- ScTeSe (Cmcm, no. 63): SOGGA (remark: doubtful: it includes the strain energy of another functional's geometry) heat of formation -1.18 eV per atom